ZnSr₂BaTe₄ (space group P2/m, monoclinic)
functional: rSCAN
remark: doubtful: it includes the strain energy of another functional's geometry
formation energy: -1.43 eV per atom

In₂LiSbS₂ (space group I4̄m2, tetragonal)
functional: LAK
remark: doubtful: it includes the strain energy of another functional's geometry
formation energy: -0.84 eV per atom

Be₂Na₂PAs (space group P6̄m2, hexagonal)
functional: r2SCAN
formation energy: -0.56 eV per atom

Ge2SnTeS3 (space group Cm)
functional: HSE06
formation energy: -0.18 eV per atom

TeO₂ (space group Pmc2₁, orthorhombic)
functional: HSE06+D3(BJ)
formation energy: -0.94 eV per atom
experimental value: TeO2 (P41212): formation enthalpy -322.6 kJ/mol (298 K)

Sn₃ZnPb₂S₆ (space group C2/m, monoclinic)
functional: PBEsol
formation energy: -0.49 eV per atom

Hg₃STeSe (space group P2₁, monoclinic)
functional: PBEsol
formation energy: -0.17 eV per atom

RhFeF₆ (space group R3̄, rhombohedral)
functional: r2SCAN-L
remark: doubtful: it includes the strain energy of another functional's geometry
formation energy: -2.02 eV per atom

HgAgCuI₄ (space group I4̄, tetragonal)
functional: PBEsol
formation energy: -0.41 eV per atom

Al₄BAs₃Sb₂ (space group R3m, rhombohedral)
functional: HSE06
remark: doubtful: it includes the strain energy of another functional's geometry
formation energy: -0.16 eV per atom

CuPdLaCa (space group F4̄3m, cubic)
functional: PBEsol
formation energy: -0.38 eV per atom

Al₂NiAgTi₂ (space group P6̄m2, hexagonal)
functional: LDA
formation energy: -0.35 eV per atom

CsYW2O8 (space group P-3m1)
functional: r2SCAN
formation energy: -2.74 eV per atom

Hf₂La₂O₇ (space group C2/m, monoclinic)
functional: PBEsol
formation energy: -3.45 eV per atom

AlBa₃O₅ (space group I4/mcm, tetragonal)
functional: SCAN
remark: doubtful: it includes the strain energy of another functional's geometry
formation energy: -2.92 eV per atom

Zr2TaNb5O12 (space group P1)
functional: r2SCAN
formation energy: -2.88 eV per atom